Simulation summary

Au2O3 (Fdd2) by r2SCAN → electronic contribution to the dielectric constant 7.95, min. optical phonon freq. (Γ point) 91 1/cm, max. Gamma-point phonon frequency (incl. LO/TO splitting) 657 1/cm, average frequency ω_avg of the polar lattice vibrations 416 1/cm
zinc-blende BP by r2SCAN → electronic contribution to the dielectric constant 8.74, min. optical phonon freq. (Γ point) 819 1/cm, max. Gamma-point phonon frequency (incl. LO/TO splitting) 823 1/cm [observed: electronic permittivity = 8.2 (zinc-blende)]
KNa2Li(SO4)2 (P3) by r2SCAN → electronic contribution to the dielectric constant 2.27, minimum optical vibrational frequency 94 1/cm, max. Gamma-point phonon frequency (incl. LO/TO splitting) 1242 1/cm, reciprocal effective permittivity for polarons (1/ε∞ − 1/ε0) 0.274
ScOI (Pmmn) by r2SCAN → electronic contribution to the dielectric constant 4.50
cubic CsCaCl3 by r2SCAN → electronic contribution to the dielectric constant 2.63, min. optical phonon freq. (Γ point) 51 1/cm, max. Gamma-point phonon frequency (incl. LO/TO splitting) 315 1/cm, average frequency ω_avg of the polar lattice vibrations 62 1/cm
HgCd(SCN)4 (I-4) by r2SCAN → electronic contribution to the dielectric constant 3.43, min. optical phonon freq. (Γ point) 29 1/cm, max. Gamma-point phonon frequency (incl. LO/TO splitting) 2204 1/cm
KPb3SbTe5 (C2/m) by r2SCAN → electronic contribution to the dielectric constant 17.48
LiIr(SO4)2 (C2/m) by PBEsol → electronic contribution to the dielectric constant 3.52, min. optical phonon freq. (Γ point) 80 1/cm, max. Gamma-point phonon frequency (incl. LO/TO splitting) 1299 1/cm, birefringence in the static limit 1.49, wavenumber of the lowest infrared-active vibration 96 1/cm